LDA+U gives CaCr<sub>2</sub>S<sub>4</sub> in P2/m (spin spiral with a rotation angle of 120°) a computed band gap of 0.94 eV.
DFT (r2SCAN) gives Cu3VSe2Te2 in Cmm2 (P1 order) an energy relative to the Cmm2 order of 0.006 meV/atom.
rev-vdW-DF2 gives V<sub>2</sub>Te<sub>9</sub> in C2/c a density of states within about 0.4 eV of the Fermi level of 0.459 states/eV per atom.
HSE06+D3 predicts that C<sub>22</sub>H<sub>18</sub>B<sub>2</sub> in P2<sub>1</sub>/c has a lattice constant a of 4.021 Å, a lattice constant b of 10.22 Å, a lattice constant c of 19.04 Å, a density of 1.291 g/cm³, a mean distance to the nearest neighbour of 1.167 Å and a β of the conventional cell of 91.85 °.
DFT-PBEsol predicts that RhCoAl<sub>2</sub> in Pm-3m has a computed band gap of 0.00 eV.
hybrid DFT (HSE06) gives Ta<sub>2</sub>NbB<sub>4</sub> in Immm (remark: doubtful: it includes the strain energy of another functional's geometry) a formation energy of -0.90 eV/atom.
DFT-PBEsol gives Cr<sub>2</sub>VNb<sub>2</sub>N<sub>5</sub> in P-1 (C2/m-ordered) a volume of 9.3 Å³/atom.
DFT-PBEsol predicts that CoPtIr<sub>2</sub>Ge<sub>2</sub>Si<sub>6</sub> in Pm (biaxially strained by -3% in the (001) plane) has a volume of 14.9 Å³/atom.